Relaxed structures from a DFT study of the reaction (O)2Ti(OiPr)2* + H2O → (O)2Ti(OH)(OiPr)* + iPrOH (co-reactant's ligand exchange; following O-H* + Ti(OiPr)4 → O-Ti(OiPr)3* + iPrOH and then O-H* + O-Ti(OiPr)3* → (O)2Ti(OiPr)2* + iPrOH; the grafted Ti is bonded to two O of the surface) on hydroxylated anatase TiO2(001), with 4.7 terminal OH per nm²

They can include metastable forms and reference structures, such as a clean host or a free molecule. Learned potentials proposed many of the starting structures, and made any amorphous part.

A slab (C6H24O80Ti37), relaxed in r2SCAN+rVV10 with the first 63 atoms held:
147
Lattice="11.3252 0 0 0 11.3252 0 0 0 30" pbc="T T F"
H 8.209 0.358 6
H 1.219 0.565 6.51
H 5.074 3.08 6.616
O 7.602 0.597 6.709
H 11.316 2.146 6.725
O 0.296 0.587 6.818
O 3.492 0.589 6.821
H 3.692 1.567 6.768
H 7.426 2.144 6.76
O 11.254 3.138 6.788
O 4.137 3.077 6.883
O 7.269 3.125 6.881
O 0.017 5.879 7.621
O 3.733 5.895 7.627
O 7.56 5.909 7.598
O 11.28 9.149 7.622
O 3.805 9.166 7.598
O 7.571 9.197 7.658
Ti 11.31 4.165 8.206
Ti 3.755 10.856 8.22
Ti 7.536 10.867 8.233
Ti 3.772 4.221 8.28
Ti 7.527 4.213 8.252
Ti 11.322 10.812 8.269
Ti -0.001 7.499 8.414
Ti 3.772 7.538 8.405
Ti 7.549 7.511 8.417
O 9.453 11.131 8.65
O 5.666 11.151 8.643
O 1.91 3.917 8.657
O 9.411 4.004 8.693
O 5.644 4.198 8.778
O 5.663 7.532 8.775
O 9.434 7.519 8.785
O 1.884 7.566 8.78
O 1.871 10.9 8.752
O 3.765 3.738 10.233
O 7.541 3.722 10.218
O 11.323 3.737 10.187
O 7.551 11.246 10.197
O 11.315 11.25 10.237
O 3.781 11.277 10.204
O 3.774 7.502 10.328
O 7.546 7.479 10.333
O 11.324 7.494 10.337
Ti 1.874 3.714 10.639
Ti 9.431 3.734 10.633
Ti 5.655 11.305 10.639
Ti 9.438 11.298 10.65
Ti 5.659 3.75 10.664
Ti 1.887 7.501 10.727
Ti 5.658 7.518 10.728
Ti 9.437 7.51 10.728
Ti 1.89 11.271 10.658
O 1.876 1.839 11.058
O 5.665 1.846 11.06
O 9.434 1.844 11.06
O 1.883 5.615 11.093
O 5.657 5.632 11.125
O 9.435 5.617 11.103
O 1.894 9.389 11.119
O 5.66 9.404 11.093
O 9.427 9.398 11.096
O 5.656 11.286 12.603
O 9.436 11.3 12.639
O 1.873 3.72 12.672
O 5.663 3.724 12.697
O 9.44 3.727 12.679
O 1.891 7.504 12.689
O 5.659 7.518 12.696
O 9.421 7.514 12.679
O 1.895 11.294 12.651
Ti 1.889 9.409 13.035
Ti 5.66 9.41 13.029
Ti 9.427 9.418 13.024
Ti 5.664 1.83 13.078
Ti 1.888 1.852 13.11
Ti 9.449 1.87 13.1
Ti 1.873 5.596 13.112
Ti 5.659 5.594 13.129
Ti 9.43 5.607 13.116
O 3.776 9.418 13.432
O 7.542 9.414 13.426
O 11.321 9.408 13.406
O 3.775 1.844 13.531
O 7.563 1.824 13.514
O 11.319 5.623 13.531
O 11.322 1.816 13.552
O 3.764 5.62 13.554
O 7.537 5.61 13.569
O 5.68 1.393 14.963
O 9.441 5.933 15.042
O 1.883 9.438 14.979
O 5.659 9.447 14.987
O 9.434 9.41 14.968
O 1.901 1.663 15.079
O 9.423 1.722 15.108
O 5.638 5.83 15.1
O 1.872 5.865 15.071
Ti 7.547 9.4 15.35
Ti 11.32 9.434 15.32
Ti 3.772 9.416 15.35
Ti 0.009 1.437 15.545
Ti 3.799 1.386 15.499
Ti 7.552 1.38 15.47
Ti 3.764 6.071 15.517
Ti 7.551 6.071 15.547
Ti 11.307 6.129 15.514
O 0.014 7.816 16.122
O 3.751 7.759 16.117
O 7.531 7.78 16.149
O 7.606 11.047 16.145
O 11.301 11.075 16.114
O 3.743 11.038 16.169
O 4.132 2.463 16.883
O 7.149 2.507 16.877
H 4.014 3.461 16.9
H 7.504 4.042 16.983
O 3.692 4.969 16.974
O 7.629 5.032 16.965
O 11.25 5.188 17.019
O 0.067 2.379 17.061
H 6.194 2.495 17.087
H 2.943 4.851 17.604
Ti 0.206 3.813 18.153
H 9.124 1.434 18.676
O 1.912 4.012 18.773
H 8.281 3.71 19.241
H 3.605 3.027 19.295
O 10.307 3.677 19.423
C 8.951 1.721 19.714
C 2.762 3.506 19.808
C 9.032 3.227 19.876
H 7.962 1.362 20.003
H 1.657 1.66 19.988
H 3.777 5.4 20.017
H 9.699 1.234 20.344
C 2.021 2.468 20.627
C 3.262 4.669 20.642
H 1.169 2.922 21.138
H 2.425 5.163 21.141
C 8.851 3.679 21.312
H 2.684 2.032 21.376
H 3.96 4.315 21.401
H 8.938 4.763 21.387
H 7.865 3.383 21.676
H 9.608 3.22 21.951

A slab (C3H18O80Ti37), relaxed in r2SCAN+rVV10 with the first 63 atoms held:
138
Lattice="11.3252 0 0 0 11.3252 0 0 0 30" pbc="T T F"
H 8.209 0.358 6
H 1.219 0.565 6.51
H 5.074 3.08 6.616
O 7.602 0.597 6.709
H 11.316 2.146 6.725
O 0.296 0.587 6.818
O 3.492 0.589 6.821
H 3.692 1.567 6.768
H 7.426 2.144 6.76
O 11.254 3.138 6.788
O 4.137 3.077 6.883
O 7.269 3.125 6.881
O 0.017 5.879 7.621
O 3.733 5.895 7.627
O 7.56 5.909 7.598
O 11.28 9.149 7.622
O 3.805 9.166 7.598
O 7.571 9.197 7.658
Ti 11.31 4.165 8.206
Ti 3.755 10.856 8.22
Ti 7.536 10.867 8.233
Ti 3.772 4.221 8.28
Ti 7.527 4.213 8.252
Ti 11.322 10.812 8.269
Ti -0.001 7.499 8.414
Ti 3.772 7.538 8.405
Ti 7.549 7.511 8.417
O 9.453 11.131 8.65
O 5.666 11.151 8.643
O 1.91 3.917 8.657
O 9.411 4.004 8.693
O 5.644 4.198 8.778
O 5.663 7.532 8.775
O 9.434 7.519 8.785
O 1.884 7.566 8.78
O 1.871 10.9 8.752
O 3.765 3.738 10.233
O 7.541 3.722 10.218
O 11.323 3.737 10.187
O 7.551 11.246 10.197
O 11.315 11.25 10.237
O 3.781 11.277 10.204
O 3.774 7.502 10.328
O 7.546 7.479 10.333
O 11.324 7.494 10.337
Ti 1.874 3.714 10.639
Ti 9.431 3.734 10.633
Ti 5.655 11.305 10.639
Ti 9.438 11.298 10.65
Ti 5.659 3.75 10.664
Ti 1.887 7.501 10.727
Ti 5.658 7.518 10.728
Ti 9.437 7.51 10.728
Ti 1.89 11.271 10.658
O 1.876 1.839 11.058
O 5.665 1.846 11.06
O 9.434 1.844 11.06
O 1.883 5.615 11.093
O 5.657 5.632 11.125
O 9.435 5.617 11.103
O 1.894 9.389 11.119
O 5.66 9.404 11.093
O 9.427 9.398 11.096
O 5.65 11.289 12.612
O 9.431 11.297 12.637
O 1.873 3.718 12.672
O 5.662 3.723 12.697
O 9.44 3.724 12.679
O 1.891 7.503 12.689
O 5.661 7.52 12.691
O 9.431 7.511 12.682
O 1.889 11.293 12.652
Ti 1.887 9.409 13.034
Ti 5.659 9.412 13.027
Ti 9.428 9.416 13.024
Ti 5.653 1.836 13.085
Ti 1.873 1.852 13.11
Ti 9.437 1.868 13.097
Ti 1.881 5.596 13.112
Ti 5.669 5.599 13.124
Ti 9.444 5.605 13.12
O 3.774 9.41 13.429
O 7.542 9.404 13.423
O 11.32 9.399 13.408
O 3.762 1.831 13.538
O 7.552 1.81 13.514
O 11.312 1.805 13.548
O 0.005 5.613 13.539
O 3.774 5.617 13.543
O 7.551 5.609 13.563
O 5.665 1.484 14.994
O 1.882 9.446 14.979
O 9.433 9.423 14.968
O 5.657 9.456 14.985
O 1.879 1.692 15.09
O 9.413 1.726 15.098
O 1.891 5.875 15.069
O 5.651 5.876 15.075
O 9.455 5.91 15.054
Ti 3.77 9.429 15.345
Ti 7.545 9.403 15.344
Ti 11.318 9.423 15.321
Ti 3.781 1.409 15.509
Ti 7.549 1.395 15.48
Ti 11.316 1.43 15.544
Ti 0 6.109 15.531
Ti 3.78 6.099 15.501
Ti 7.561 6.079 15.537
O 0.012 7.805 16.121
O 3.754 7.783 16.116
O 7.545 7.788 16.145
O 7.584 11.06 16.126
O 11.302 11.07 16.107
O 3.737 11.063 16.154
O 4.033 2.465 16.944
O 7.206 2.494 16.929
H 4.067 3.466 16.882
O 7.598 5.037 16.95
H 7.489 4.046 16.988
O 3.79 5 16.95
O 0.011 5.16 17.029
O 11.3 2.349 17.082
H 6.282 2.438 17.23
H 3.082 4.892 17.624
Ti 0.325 3.757 18.144
H 2.684 3.037 18.391
O 2.092 3.763 18.647
H 8.701 3.421 18.751
O 10.563 3.778 19.548
H 8.796 5.745 19.582
C 9.147 3.627 19.731
H 9.339 1.534 20.208
C 8.588 4.927 20.271
H 7.506 4.848 20.385
C 8.91 2.439 20.641
H 7.839 2.282 20.779
H 9.03 5.154 21.242
H 9.367 2.612 21.617

A slab (C3H18O80Ti37), relaxed in r2SCAN+rVV10 with the first 63 atoms held:
138
Lattice="11.3252 0 0 0 11.3252 0 0 0 30" pbc="T T F"
H 8.209 0.358 6
H 1.219 0.565 6.51
H 5.074 3.08 6.616
O 7.602 0.597 6.709
H 11.316 2.146 6.725
O 0.296 0.587 6.818
O 3.492 0.589 6.821
H 3.692 1.567 6.768
H 7.426 2.144 6.76
O 11.254 3.138 6.788
O 4.137 3.077 6.883
O 7.269 3.125 6.881
O 0.017 5.879 7.621
O 3.733 5.895 7.627
O 7.56 5.909 7.598
O 11.28 9.149 7.622
O 3.805 9.166 7.598
O 7.571 9.197 7.658
Ti 11.31 4.165 8.206
Ti 3.755 10.856 8.22
Ti 7.536 10.867 8.233
Ti 3.772 4.221 8.28
Ti 7.527 4.213 8.252
Ti 11.322 10.812 8.269
Ti -0.001 7.499 8.414
Ti 3.772 7.538 8.405
Ti 7.549 7.511 8.417
O 9.453 11.131 8.65
O 5.666 11.151 8.643
O 1.91 3.917 8.657
O 9.411 4.004 8.693
O 5.644 4.198 8.778
O 5.663 7.532 8.775
O 9.434 7.519 8.785
O 1.884 7.566 8.78
O 1.871 10.9 8.752
O 3.765 3.738 10.233
O 7.541 3.722 10.218
O 11.323 3.737 10.187
O 7.551 11.246 10.197
O 11.315 11.25 10.237
O 3.781 11.277 10.204
O 3.774 7.502 10.328
O 7.546 7.479 10.333
O 11.324 7.494 10.337
Ti 1.874 3.714 10.639
Ti 9.431 3.734 10.633
Ti 5.655 11.305 10.639
Ti 9.438 11.298 10.65
Ti 5.659 3.75 10.664
Ti 1.887 7.501 10.727
Ti 5.658 7.518 10.728
Ti 9.437 7.51 10.728
Ti 1.89 11.271 10.658
O 1.876 1.839 11.058
O 5.665 1.846 11.06
O 9.434 1.844 11.06
O 1.883 5.615 11.093
O 5.657 5.632 11.125
O 9.435 5.617 11.103
O 1.894 9.389 11.119
O 5.66 9.404 11.093
O 9.427 9.398 11.096
O 5.653 11.292 12.619
O 9.43 11.298 12.636
O 1.874 3.716 12.671
O 5.662 3.723 12.697
O 9.438 3.72 12.679
O 1.886 7.5 12.69
O 5.661 7.523 12.685
O 9.434 7.512 12.683
O 1.882 11.291 12.65
Ti 1.882 9.404 13.034
Ti 5.658 9.415 13.026
Ti 9.427 9.415 13.024
Ti 1.87 1.85 13.102
Ti 5.651 1.845 13.085
Ti 9.439 1.865 13.099
Ti 1.879 5.594 13.119
Ti 5.67 5.607 13.124
Ti 9.446 5.603 13.119
O 3.771 9.395 13.424
O 7.541 9.396 13.421
O 11.317 9.398 13.409
O 3.761 1.812 13.517
O 7.547 1.8 13.525
O 0.004 5.606 13.542
O 11.313 1.806 13.552
O 3.773 5.609 13.554
O 7.558 5.605 13.555
O 5.647 1.573 15.026
O 5.666 5.937 15.045
O 1.88 9.444 14.977
O 9.43 9.449 14.969
O 5.654 9.459 14.982
O 1.893 1.687 15.088
O 9.412 1.729 15.105
O 1.882 5.862 15.073
O 9.457 5.908 15.055
Ti 3.767 9.414 15.338
Ti 7.544 9.415 15.342
Ti 11.316 9.427 15.323
Ti 3.772 1.4 15.492
Ti 7.552 1.416 15.489
Ti -0.001 6.104 15.54
Ti 3.783 6.1 15.507
Ti 7.56 6.097 15.527
Ti 11.316 1.433 15.556
O 0.005 7.803 16.116
O 3.751 7.792 16.131
O 7.558 7.808 16.145
O 3.731 11.067 16.129
O 7.558 11.081 16.119
O 11.31 11.068 16.116
H 4.121 4.092 16.886
O 7.562 5.052 16.934
O 3.979 2.475 16.974
O 7.255 2.504 16.962
H 7.475 4.059 16.98
O 3.878 5.053 16.953
O 0.018 2.356 17.07
O 11.309 5.167 17.056
H 6.36 2.42 17.327
H 3.278 2.572 17.654
Ti 0.382 3.778 18.149
H 2.723 4.472 18.231
H 8.922 3.612 18.501
O 2.145 3.776 18.606
H 9.296 1.447 19.617
C 9.232 3.6 19.552
O 10.667 3.715 19.596
H 8.953 5.723 19.778
H 7.755 2.148 20.131
C 8.839 2.272 20.166
H 7.54 4.753 20.2
C 8.629 4.798 20.255
H 9.164 2.226 21.207
H 8.931 4.812 21.304

A slab (C3H18O80Ti37), relaxed in r2SCAN+rVV10 with the first 63 atoms held:
138
Lattice="11.3252 0 0 0 11.3252 0 0 0 30" pbc="T T F"
H 8.209 0.358 6
H 1.219 0.565 6.51
H 5.074 3.08 6.616
O 7.602 0.597 6.709
H 11.316 2.146 6.725
O 0.296 0.587 6.818
O 3.492 0.589 6.821
H 3.692 1.567 6.768
H 7.426 2.144 6.76
O 11.254 3.138 6.788
O 4.137 3.077 6.883
O 7.269 3.125 6.881
O 0.017 5.879 7.621
O 3.733 5.895 7.627
O 7.56 5.909 7.598
O 11.28 9.149 7.622
O 3.805 9.166 7.598
O 7.571 9.197 7.658
Ti 11.31 4.165 8.206
Ti 3.755 10.856 8.22
Ti 7.536 10.867 8.233
Ti 3.772 4.221 8.28
Ti 7.527 4.213 8.252
Ti 11.322 10.812 8.269
Ti -0.001 7.499 8.414
Ti 3.772 7.538 8.405
Ti 7.549 7.511 8.417
O 9.453 11.131 8.65
O 5.666 11.151 8.643
O 1.91 3.917 8.657
O 9.411 4.004 8.693
O 5.644 4.198 8.778
O 5.663 7.532 8.775
O 9.434 7.519 8.785
O 1.884 7.566 8.78
O 1.871 10.9 8.752
O 3.765 3.738 10.233
O 7.541 3.722 10.218
O 11.323 3.737 10.187
O 7.551 11.246 10.197
O 11.315 11.25 10.237
O 3.781 11.277 10.204
O 3.774 7.502 10.328
O 7.546 7.479 10.333
O 11.324 7.494 10.337
Ti 1.874 3.714 10.639
Ti 9.431 3.734 10.633
Ti 5.655 11.305 10.639
Ti 9.438 11.298 10.65
Ti 5.659 3.75 10.664
Ti 1.887 7.501 10.727
Ti 5.658 7.518 10.728
Ti 9.437 7.51 10.728
Ti 1.89 11.271 10.658
O 1.876 1.839 11.058
O 5.665 1.846 11.06
O 9.434 1.844 11.06
O 1.883 5.615 11.093
O 5.657 5.632 11.125
O 9.435 5.617 11.103
O 1.894 9.389 11.119
O 5.66 9.404 11.093
O 9.427 9.398 11.096
O 5.644 11.284 12.599
O 9.429 11.297 12.635
O 1.874 3.724 12.672
O 5.667 3.726 12.694
O 9.428 3.728 12.68
O 1.894 7.511 12.675
O 5.665 7.516 12.7
O 9.431 7.509 12.689
O 1.885 11.297 12.657
Ti 1.887 9.414 13.037
Ti 5.657 9.409 13.03
Ti 9.429 9.416 13.027
Ti 5.642 1.825 13.076
Ti 1.863 1.858 13.115
Ti 9.426 1.863 13.098
Ti 1.887 5.607 13.096
Ti 5.678 5.588 13.126
Ti 9.45 5.599 13.125
O 3.773 9.427 13.434
O 7.542 9.422 13.425
O 11.321 9.412 13.414
O 7.536 1.823 13.507
O 11.305 1.826 13.549
O 3.754 1.855 13.534
O 0.006 5.618 13.529
O 3.791 5.626 13.537
O 7.554 5.628 13.589
O 5.652 1.364 14.955
O 1.903 5.984 15.008
O 1.883 9.39 14.986
O 5.66 9.441 14.985
O 9.431 9.41 14.969
O 1.873 1.685 15.095
O 9.39 1.666 15.075
O 5.651 5.76 15.13
O 9.474 5.834 15.088
Ti 7.546 9.388 15.346
Ti 11.319 9.419 15.331
Ti 3.771 9.422 15.354
Ti 3.774 1.399 15.496
Ti 7.521 1.362 15.463
Ti 11.299 1.428 15.546
Ti 0.028 6.114 15.519
Ti 3.789 6.087 15.49
Ti 7.574 6.034 15.564
O 7.548 7.742 16.123
O 3.807 7.761 16.115
O 11.3 7.796 16.135
O 7.582 11.028 16.142
O 11.316 11.058 16.115
O 3.717 11.044 16.165
O 7.105 2.513 16.838
O 4.102 2.498 16.862
H 3.88 3.474 16.937
O 3.489 4.978 16.944
O 11.185 2.381 17.034
H 7.457 4.018 16.978
O 7.65 5.002 17.018
O 0.294 5.143 16.988
H 6.155 2.499 17.069
H 2.586 5.035 17.296
Ti 11.194 3.812 18.165
H 8.873 4.557 18.436
H 2.067 1.284 18.467
O 9.609 4.157 18.934
H 3.189 3.329 19.335
O 1.173 3.62 19.351
C 2.187 1.444 19.539
H 3.084 0.914 19.862
C 2.314 2.922 19.855
H 1.324 1.019 20.058
C 2.429 3.203 21.34
H 2.492 4.275 21.526
H 3.324 2.726 21.742
H 1.558 2.809 21.867

A slab (C3H18O80Ti37), relaxed in r2SCAN+rVV10 with the first 63 atoms held:
138
Lattice="11.3252 0 0 0 11.3252 0 0 0 30" pbc="T T F"
H 8.209 0.358 6
H 1.219 0.565 6.51
H 5.074 3.08 6.616
O 7.602 0.597 6.709
H 11.316 2.146 6.725
O 0.296 0.587 6.818
O 3.492 0.589 6.821
H 3.692 1.567 6.768
H 7.426 2.144 6.76
O 11.254 3.138 6.788
O 4.137 3.077 6.883
O 7.269 3.125 6.881
O 0.017 5.879 7.621
O 3.733 5.895 7.627
O 7.56 5.909 7.598
O 11.28 9.149 7.622
O 3.805 9.166 7.598
O 7.571 9.197 7.658
Ti 11.31 4.165 8.206
Ti 3.755 10.856 8.22
Ti 7.536 10.867 8.233
Ti 3.772 4.221 8.28
Ti 7.527 4.213 8.252
Ti 11.322 10.812 8.269
Ti -0.001 7.499 8.414
Ti 3.772 7.538 8.405
Ti 7.549 7.511 8.417
O 9.453 11.131 8.65
O 5.666 11.151 8.643
O 1.91 3.917 8.657
O 9.411 4.004 8.693
O 5.644 4.198 8.778
O 5.663 7.532 8.775
O 9.434 7.519 8.785
O 1.884 7.566 8.78
O 1.871 10.9 8.752
O 3.765 3.738 10.233
O 7.541 3.722 10.218
O 11.323 3.737 10.187
O 7.551 11.246 10.197
O 11.315 11.25 10.237
O 3.781 11.277 10.204
O 3.774 7.502 10.328
O 7.546 7.479 10.333
O 11.324 7.494 10.337
Ti 1.874 3.714 10.639
Ti 9.431 3.734 10.633
Ti 5.655 11.305 10.639
Ti 9.438 11.298 10.65
Ti 5.659 3.75 10.664
Ti 1.887 7.501 10.727
Ti 5.658 7.518 10.728
Ti 9.437 7.51 10.728
Ti 1.89 11.271 10.658
O 1.876 1.839 11.058
O 5.665 1.846 11.06
O 9.434 1.844 11.06
O 1.883 5.615 11.093
O 5.657 5.632 11.125
O 9.435 5.617 11.103
O 1.894 9.389 11.119
O 5.66 9.404 11.093
O 9.427 9.398 11.096
O 5.649 11.29 12.614
O 9.43 11.296 12.636
O 1.874 3.718 12.672
O 5.66 3.724 12.696
O 9.437 3.724 12.679
O 1.891 7.503 12.688
O 5.66 7.52 12.692
O 9.428 7.512 12.682
O 1.887 11.293 12.652
Ti 1.886 9.409 13.034
Ti 5.657 9.413 13.027
Ti 9.426 9.416 13.023
Ti 5.649 1.838 13.088
Ti 1.871 1.851 13.111
Ti 9.435 1.867 13.095
Ti 1.883 5.596 13.111
Ti 5.669 5.599 13.125
Ti 9.442 5.605 13.118
O 3.772 9.411 13.428
O 7.541 9.405 13.422
O 11.319 9.398 13.407
O 3.761 1.828 13.54
O 7.55 1.809 13.513
O 11.312 1.806 13.545
O 0.003 5.614 13.536
O 3.774 5.618 13.544
O 7.549 5.609 13.566
O 5.665 1.504 15.003
O 1.882 9.439 14.979
O 9.431 9.423 14.968
O 5.655 9.455 14.983
O 1.876 1.691 15.088
O 9.413 1.718 15.093
O 1.89 5.88 15.065
O 5.65 5.862 15.083
O 9.454 5.915 15.051
Ti 3.769 9.427 15.343
Ti 7.544 9.403 15.343
Ti 11.317 9.421 15.319
Ti 3.777 1.41 15.513
Ti 7.549 1.396 15.479
Ti 11.314 1.429 15.543
Ti 3.779 6.095 15.505
Ti 7.56 6.075 15.542
Ti 11.324 6.112 15.522
O 0.01 7.804 16.123
O 3.757 7.78 16.115
O 7.539 7.787 16.142
O 7.578 11.06 16.126
O 11.305 11.067 16.102
O 3.737 11.061 16.152
O 7.25 2.498 16.936
H 4.045 3.46 16.898
O 4.005 2.459 16.954
H 7.538 4.046 17.002
O 3.767 4.999 16.959
O 7.62 5.04 16.96
O 0.01 5.15 17.012
O 11.284 2.341 17.083
H 6.341 2.439 17.273
H 3.05 4.895 17.624
Ti 0.277 3.759 18.144
H 2.63 3.028 18.394
O 2.043 3.753 18.662
H 8.687 1.92 19.198
H 8.547 4.401 19.274
O 10.491 3.828 19.517
C 9.152 3.863 20.013
C 8.648 2.44 20.155
H 7.613 2.442 20.502
H 9.256 1.896 20.881
H 9.542 5.634 21.183
C 9.151 4.626 21.324
H 8.134 4.701 21.712
H 9.769 4.11 22.061

A slab (C3H18O80Ti37), relaxed in r2SCAN+rVV10 with the first 63 atoms held:
138
Lattice="11.3252 0 0 0 11.3252 0 0 0 30" pbc="T T F"
H 8.209 0.358 6
H 1.219 0.565 6.51
H 5.074 3.08 6.616
O 7.602 0.597 6.709
H 11.316 2.146 6.725
O 0.296 0.587 6.818
O 3.492 0.589 6.821
H 3.692 1.567 6.768
H 7.426 2.144 6.76
O 11.254 3.138 6.788
O 4.137 3.077 6.883
O 7.269 3.125 6.881
O 0.017 5.879 7.621
O 3.733 5.895 7.627
O 7.56 5.909 7.598
O 11.28 9.149 7.622
O 3.805 9.166 7.598
O 7.571 9.197 7.658
Ti 11.31 4.165 8.206
Ti 3.755 10.856 8.22
Ti 7.536 10.867 8.233
Ti 3.772 4.221 8.28
Ti 7.527 4.213 8.252
Ti 11.322 10.812 8.269
Ti -0.001 7.499 8.414
Ti 3.772 7.538 8.405
Ti 7.549 7.511 8.417
O 9.453 11.131 8.65
O 5.666 11.151 8.643
O 1.91 3.917 8.657
O 9.411 4.004 8.693
O 5.644 4.198 8.778
O 5.663 7.532 8.775
O 9.434 7.519 8.785
O 1.884 7.566 8.78
O 1.871 10.9 8.752
O 3.765 3.738 10.233
O 7.541 3.722 10.218
O 11.323 3.737 10.187
O 7.551 11.246 10.197
O 11.315 11.25 10.237
O 3.781 11.277 10.204
O 3.774 7.502 10.328
O 7.546 7.479 10.333
O 11.324 7.494 10.337
Ti 1.874 3.714 10.639
Ti 9.431 3.734 10.633
Ti 5.655 11.305 10.639
Ti 9.438 11.298 10.65
Ti 5.659 3.75 10.664
Ti 1.887 7.501 10.727
Ti 5.658 7.518 10.728
Ti 9.437 7.51 10.728
Ti 1.89 11.271 10.658
O 1.876 1.839 11.058
O 5.665 1.846 11.06
O 9.434 1.844 11.06
O 1.883 5.615 11.093
O 5.657 5.632 11.125
O 9.435 5.617 11.103
O 1.894 9.389 11.119
O 5.66 9.404 11.093
O 9.427 9.398 11.096
O 1.896 11.29 12.645
O 5.657 11.297 12.626
O 9.423 11.29 12.623
O 1.883 3.724 12.674
O 5.665 3.733 12.691
O 9.421 3.728 12.682
O 1.887 7.506 12.685
O 5.656 7.52 12.694
O 9.431 7.507 12.691
Ti 1.888 9.408 13.034
Ti 5.657 9.419 13.027
Ti 9.429 9.41 13.023
Ti 1.884 1.847 13.103
Ti 5.659 1.85 13.099
Ti 9.43 1.85 13.09
Ti 1.877 5.596 13.106
Ti 5.659 5.602 13.123
Ti 9.436 5.59 13.126
O 3.774 9.433 13.428
O 7.543 9.414 13.42
O 11.321 9.425 13.409
O 3.777 1.843 13.543
O 7.545 1.828 13.521
O 11.316 1.826 13.51
O 3.772 5.634 13.542
O 11.319 5.624 13.54
O 7.542 5.639 13.582
O 1.871 1.601 15.042
O 9.426 1.558 15.031
O 1.884 9.402 14.982
O 5.661 9.417 14.981
O 9.431 9.416 14.968
O 5.679 1.6 15.051
O 5.634 5.803 15.109
O 9.45 5.799 15.101
O 1.885 5.888 15.051
Ti 3.772 9.43 15.345
Ti 7.547 9.392 15.336
Ti 11.32 9.41 15.323
Ti 3.772 1.423 15.524
Ti 7.542 1.379 15.497
Ti 11.318 1.375 15.489
Ti 0.004 6.088 15.533
Ti 3.775 6.088 15.509
Ti 7.548 6.052 15.555
O 3.768 7.763 16.11
O 7.557 7.755 16.126
O 11.301 7.777 16.11
O 0.001 11.028 16.136
O 7.561 11.034 16.132
O 3.765 11.046 16.151
O 11.244 2.39 16.944
O 3.784 2.479 16.924
O 7.589 2.479 16.952
H 3.777 3.474 17.009
H 7.349 4.063 16.982
O 3.598 5.036 17.023
O 7.508 5.046 17.027
O 0.162 5.19 17.076
H 2.781 5.173 17.525
H 8.303 2.506 17.615
Ti 11.132 3.756 18.116
H 8.792 4.481 18.412
H 1.953 1.192 18.557
O 9.417 3.811 18.744
O 1.067 3.569 19.351
C 1.928 1.338 19.637
H 3.048 3.163 19.574
H 0.979 0.963 20.027
C 2.096 2.805 19.983
H 2.739 0.755 20.077
C 2.043 3.074 21.474
H 2.148 4.139 21.678
H 1.092 2.731 21.886
H 2.852 2.543 21.979
